First-principles data

ZrSnSSe₃ [P3m1, No. 156] by r²SCAN+D3(BJ) (remark: without LO-TO splitting) → highest optical phonon frequency at Γ 310 1/cm
In₂AlGa₃As₄Sb₂ [Cm, No. 8] by HSE06 → mean atomic volume 27 Å³/atom